Simulation summary

According to r2SCAN, Fe substituting for Pd in PdNiSi2 (space group Pmn21) (1 in 8) has an a-axis lattice constant of 3.347 Å, a cell parameter along the b axis of 5.362 Å, a unit cell dimension c of 5.879 Å, a mean dopant-site bond length (CN = 10) of 2.493 Å and a ΔV/V (per-atom volumes) of -1.726 %.

At the r2SCAN level, the Ge1 Ni1 Pt1 Si1(100) surface (space group Pmn2_1, orthorhombic) (film thickness 7.1 Å) shows a density of states within about 0.2 eV of the Fermi energy of 0.389 states/eV per atom.